First-principles data

Formula; Symmetry; Case; Theory; Result
FInO; Fddd, no. 70; [100]–[010] shear strain: +6.75%; DFT-PBEsol; calculated band gap 1.29 eV
CdZn2S3; I-4m2; +2% biaxial strain in the (001) plane, other dimensions held; Stillinger-Weber (force field); "strain energy 9.320 meV/atom; mean in-plane stress (negative in compression) 3.360 GPa"